First-principles data

## rhombohedral cuprous ferrite
r2SCAN results
shear modulus: 49 GPa
elastic modulus (E): 134 GPa

## tetragonal Ta₄FeGe [P4/mcc, No. 124]
r2SCAN results
shear modulus: 119 GPa
elastic modulus (E): 301 GPa

## Co3O2F4 [P21/c]
r2SCAN+rVV10 results
shear modulus: 54 GPa
elastic modulus (E): 144 GPa

## Zn2Si2AsP3 [C2]
r2SCAN+rVV10 results
shear modulus: 57 GPa
elastic modulus (E): 141 GPa